DFT results

* cubic antiperovskite Ba3NSb in Pm-3m: LDA (remark: without LO-TO splitting) highest Γ-point phonon frequency 119 cm^-1
* SnGeTe2 in P4/mmm, +2% biaxial strain in (100), no Poisson relaxation: PBEsol (remark: without LO-TO splitting) highest Γ-point phonon frequency 90 cm^-1